Computed values

r2SCAN run on rhombohedral LuGaF6 (R-3, no. 148) finished: static dielectric constant κ = 6.2
r2SCAN+rVV10 run on KBePO4 (Pna21) (remark: without LO-TO splitting) finished: top zone-centre optical mode = 1216 cm⁻¹
r2SCAN run on tetragonal BeMoO4 (I-4, no. 82) finished: volume per atom = 19.2 A^3/atom
r2SCAN+rVV10 run on rhombohedral Li2BaCd2Ge2 (R-3m, no. 166) finished: volume per atom = 22.4 A^3/atom
r2SCAN run on SiN (Pnnm) finished: computed E_g = 2.05 eV
r2SCAN run on trigonal Na3ScBr6 (P-31c, no. 163) finished: magnetic moment = 0.00 μB per atom
r2SCAN run on chalcopyrite BeSiAs2 finished: calculated density = 4.10 g/cm^3, E_hull (compound itself excluded from the hull) = -118 meV per atom, cohesive energy = 3.85 eV atom⁻¹
r2SCAN run on orthorhombic CuPt3O4 (Pmmm, no. 47) finished: highest magnetic moment on any atom = 0.42 μ_B, volume magnetization μ_0M = 0.09 T, absolute spin polarisation at the Fermi level = 36 %, magnetic energy difference ΔE = E_other − E_FM (lowest-energy other order) = 5 meV per magnetic atom